| Formula | Space group | Case | Method | Remark | Effective activation energy at 300 °C of diffusion by the Ca antisite-vacancy pair, formation plus migration (in the basal plane) [eV] | Effective activation energy at 300 °C of diffusion by the Si antisite-vacancy pair, formation plus migration (in the basal plane) [eV] |
|---|---|---|---|---|---|---|
| rhombohedral calcium silicide CaSi<sub>2</sub> | R-3m, No. 166 | 0.2 at% Si above stoichiometry | RPBE + dilute-defect thermodynamics | the same calculation in r2SCAN missed its lab check on diffusion in compounds; a lower path may exist | 6.46 | 1.02 |